With RPBE//rev-vdW-DF2, we obtain for NH2 overlayer on CsCl-structured RuSi(110) with both Ru and Si exposed (lateral cell area: 0.97 nm²) (remark: not checked against measurements; the surface itself rearranges) an integral formation energy per adsorbate at 16.5 nm⁻², NH3(g)/H2(g) references of 1.16 eV. With DD-PBE0, we obtain for interstitial O in amorphous InGaZnO4 of low density (5.53 g/cm³) (at a site where it rests at charge 0 as a peroxide ion, with O bonded to Zn at 2.06 Å, Ga at 2.23 Å, In at 2.43 Å, and O bonded to Zn at 2.03 Å, In at 2.19 Å) (remark: a learned potential made the glass; not checked against measurements, and a related check on crystals missed; a single hole may be bound too weakly; one site in one model) a correlation energy U of 0.11 eV.